DFT results

monoclinic gallium oxide, $\mathrm{S_{O}}$-$\mathrm{O_{i}}$ complex, charge state 0, at the O site coordinated by 3 Ga at 1.84–1.94 Å / DFT (r2SCAN) (remark: such values missed their lab check, which had only other elements) / average initial-state Ga 2p core-level shift (CLS, binding-energy scale) from pristine bulk for 2 atoms in the shell 2.5 Å from the defect center, lower in value of the shell's 2 environments -0.33 eV / mean Ga 2p BE shift vs. defect-free bulk in the initial-state approximation (2 atoms 2.5 Å from the defect centre, higher-valued of 2 groups at this distance) 0.33 eV / initial-state Ga 2p BE shift vs. pristine bulk (one atom, 2.7 Å from defect center) 0.70 eV / initial-state Ga 2p BE shift vs. pristine bulk (one atom, 3.1 Å from defect center) 0.05 eV
the gas-phase dissociative electron attachment e⁻ + MoO2(acac) → MoO2⁻ + acac, acac: acetylacetonato / PBE0-D3(BJ)//ωB97X-D3(BJ) (remark: not checked against measurements) / thermochemical threshold at 0 K 3.11 eV